First-principles data

Task: estimate the r2SCAN + SOC result for BaCuScTeSe$_{2}$ [#63] (remark: The undoped crystal's own electrons and holes change the coefficient by 10 μV/K or more up to 10¹⁸ per cm³ at 600 K and up to 10¹⁹ at 900 K, and the second set's often at heavier doping and lower temperature too. Those values hang on the gap, and on giving electrons and holes the same relaxation time. r2SCAN usually makes a gap too narrow. HSE06 gives these bands a gap of 0.93 eV).
Answer: intrinsic thermopower at 300 K with a scattering rate proportional to the density of states 558 μV K⁻¹, intrinsic thermopower at 600 K with a scattering rate proportional to the density of states 250 μV K⁻¹ and intrinsic thermopower at 900 K with a scattering rate proportional to the density of states 155 μV K⁻¹